Cd5SnS5Te (P3m1) was studied in r2SCAN, where its E_form equals -0.54 eV atom⁻¹.
MoCo₄Pt (F4̄3m, No. 216) was studied in MACE-MPA-0 (machine-learned potential), where its E_form equals -0.04 eV atom⁻¹.
Within BLYP, Sr₂YScAg₄Zn₄ (C2/m, No. 12) (remark: doubtful: it includes the strain energy of another functional's geometry) is found to have an E_form of -0.38 eV atom⁻¹.
Within HSE06, CrHfCN (P2₁/c, No. 14) (remark: doubtful: it includes the strain energy of another functional's geometry) is found to have an E_form of -0.81 eV atom⁻¹.
KHSe (P21/m) was studied in PET-MAD-S 1.6 (machine-learned potential) (remark: doubtful: it relaxed to a cell whose proportions differ from the given one's by over 8%), where its E_form equals -0.82 eV atom⁻¹. Experimentally, KHSe (R-3m) has a formation enthalpy of -35.9 kcal/mol, or -0.519 eV/atom (298 K).
Within PBEsol, Cd3SnMgSe5 (R3m) is found to have an E_form of -0.62 eV atom⁻¹.
Ag₃AuS₆ (P1, No. 1) was studied in r2SCAN (remark: doubtful: two programs disagree under PBEsol), where its E_form equals 0.14 eV atom⁻¹.
Within MACE-MPA-0 (machine-learned potential), K₂NaTa₃O₉ (P3̄m1, No. 164) is found to have an E_form of -2.81 eV atom⁻¹.